Formula & Space group & Method & Remark & Formation energy [eV/atom] & experiment \\
\hline
Mo6SiGe & Pm-3 & LDA & - & -0.3 & - \\
RuRhAl2 & P4/mmm, tetragonal & RPBE & - & -0.9 & - \\
AlGaP2 & P-4m2, tetragonal & LDA & - & -0.5 & - \\
C15 CaPt2 & Fd-3m, cubic & GGA-PBE & - & -1.0 & - \\
GaAl2PAs2 & P3m1 & GGA-PBEsol & - & -0.4 & - \\
Sc2TiB6 & R-3m, rhombohedral & PET-OMAD-S (machine-learned potential) & - & -1.0 & - \\
GaBNP & P3m1, trigonal & PET-OMAD-S (machine-learned potential) & - & -0.5 & - \\
TaNbMo & P3m1, trigonal & r²SCAN & - & -0.1 & - \\
Na2In & I4/mcm & optB88-vdW & - & -0.1 & - \\
ZrCoP & F-43m & GGA-PBEsol & - & -1.1 & - \\
CaNi2P2 & I4/mmm, tetragonal & LDA & - & -1.0 & - \\
W2RhAl5 & P4/mmm, tetragonal & optB86b-vdW & - & -0.1 & - \\
CdAuSn & P63/mmc, hexagonal & r²SCAN & - & 0.0 & - \\
SrAg2Sn2 & I4/mmm, tetragonal & r²SCAN & - & -0.4 & - \\
B2 nickel monoaluminide & Pm-3m, cubic & GGA-PBE & - & -0.7 & formation enthalpy = -117.6 kJ/mol (298 K) \\
HfSiSe (hafnium silicon selenide) & P4/nmm, tetragonal & GGA-PBEsol & - & -1.1 & - \\
WRu2In & Fm-3m, cubic & WC & doubtful: it includes the strain energy of another functional's geometry & 0.2 & - \\
LiBeAs & P4/nmm & PET-OMat-S (machine-learned potential) & - & -0.5 & - \\
VF2 (vanadium difluoride) & Fm-3m, cubic & GGA-PBEsol & - & -2.1 & - \\
YAg2Sn & Fm-3m, cubic & optB88-vdW & - & -0.3 & - \\
TiTaWC3 & I4mm, tetragonal & GGA-PBEsol & - & -0.6 & - \\
K4Li4Te3S & I4mm & PET-OMAD-S (machine-learned potential) & - & -1.1 & - \\
Ta2HfC3 & I4/mmm & GGA-PBEsol & - & -0.8 & - \\
TaNbMoP3 & P-6 & PET-OMAD-S (machine-learned potential) & - & -1.0 & - \\
Cs2GeH6 & Fm-3m & LDA & - & -0.2 & - \\
Ca4TeS3 & Pm-3m, cubic & GGA-PBEsol & - & -2.0 & - \\
ZnIn2 & Fm-3m, cubic & PET-OMat-S (machine-learned potential) & - & 0.0 & - \\
WSiN2 & P3m1, trigonal & optB86b-vdW & doubtful: it includes the strain energy of another functional's geometry & -0.7 & - \\
tetragonal thallium indium telluride & - & r²SCAN & - & -0.5 & - \\
Al2NP & Pmc21, orthorhombic & GGA-PBE & - & -0.8 & - \\
In2GaN3 & P-3m1 & GGA-PBE & - & 0.3 & - \\
InAlNSb & R3m, rhombohedral & GGA-PBEsol & - & 0.0 & - \\